{"formula": "AsSeCl", "sg": "P3m1", "xc": "DFT (LDA)", "softest optical mode frequency at q = 0 (negative if unstable) [1/cm]": 119.6}
{"formula": "2H-germanium", "xc": "GFN1-xTB (tight binding)", "softest optical mode frequency at q = 0 (negative if unstable) [1/cm]": 48.42}